First-principles data

According to HSE06, a (010) film of LuYO4 (about 7 Å thick (on the ordered crystal's own axes), with Dy for the outermost Lu) has an electron affinity of 1.12 eV. According to PBEsol, the point defect Ba_Sr in SrSc2Te4 [P2_1/m] (1/4 substitution) has a substitution energy of -0.18 eV.